{"compound": "molybdenum-containing Σ = 3 (111)[1-10] symmetrical tilt (coherent twin) boundary in face-centred cubic Cu", "system": "solute in place of Cu, solute density per area 3.01 nm⁻²", "method": "r2SCAN meta-GGA", "remark": "the solute's site lies off the boundary plane", "min. Mo-Cu interatomic distance, d_min [Å]": 2.53, "Bader partial charge on the Mo solute [e]": 0.53, "Δδn (normal expansion, relative to clean GB) [Å]": 0.10}